First-principles data

intermetallic Hf5In4Al (space group P4/mmm, No. 123)
functional: HSE12s+SOC
density of states within about 0.2 eV of the Fermi level: 0.525 states/eV per atom

BiPSe3 (space group P21/m, No. 11)
functional: SCAN+rVV10
volume: 25.4 Å³/atom